According to HSE06-D3(BJ)//r²SCAN+rVV10 with a CCSD(T) cluster correction, the etch step (*O)2SiF2 + MeOH(g) → (*O)SiF2(OCH3) + *OH (MeOH breaking the Si-O back bond; once the site has reacted with 1 HF) on amorphous SiO2 with 4.1 OH per nm² (at the Si that starts bonded to F at 1.57, F at 1.58, O at 1.59 and O at 1.61 Å, whose 1.61 Å bond breaks, 1.45 nm² cell) (remark: not checked against measurements; one patch of a glass that a learned potential made; one site of one small amorphous model; the surface is metastable, as it has a lower form) has an E_ads of the reactant (negative if bound) of -0.84 eV and an energy change on forming the product from the separated reactants of -0.33 eV. At the r²SCAN+rVV10 level, the etch step (*Si)3Si• + CHF3(g) → (*Si)3SiF + CHF2(g) (the dangling bond taking F from CHF3) on Si(111), with one F on each top Si atom (1.15 nm² cell) (remark: not checked against measurements) shows a reactant adsorption energy before reaction (negative means binding) of -0.23 eV, a ΔE_r from isolated reactants to desorbed products of -0.29 eV, a reaction energy to the adsorbed products, referenced to the separated reactants, excluding desorption of -0.43 eV and a desorption energy of the product molecule of 0.14 eV. According to RPBE//r²SCAN+rVV10, the reaction SiH2Cl2(g) → SiHCl2* + H* (dissociative adsorption) at two neighbouring rebonded atoms at a step's foot (bare Ge and bare Ge) on otherwise H-covered Si(001)-2×1 with rebonded SB steps (4.73 nm² cell) (remark: not checked against measurements) has a reactant adsorption energy (negative if bound) of 0.17 eV and an E(product) − E(separated reactants) of -1.35 eV.